Simulation summary

crystal	symmetry	case	theory	result
La₃IrIn₃Sn₂	P-62m	Y on the La site, 16.7% Y-doped	r2SCAN+SOC	DOS within ~0.4 eV of EF 0.363 states/eV per atom
AuO	I4₁/a	S on the O site, 1 in every 16 substituted	r2SCAN	length of lattice vector a 6.870 Å; lattice parameter c 9.906 Å; average of the 3 shortest interatomic distances from the doping site 2.271 Å; atomic volume change ΔΩ/Ω0 2.292 %
Sn6Si5C	Cm	-	PBEsol	DOS within ~0.4 eV of EF 0.145 states/eV per atom
CmAs	-	(001)-oriented film, ~12 Å thick, outermost Cm replaced by Er	PBEsol+U	DOS within ~0.2 eV of EF 0.788 states/eV per atom; spin polarization around the Fermi energy -66.43 %; highest spin moment of any atom 6.693 Bohr magnetons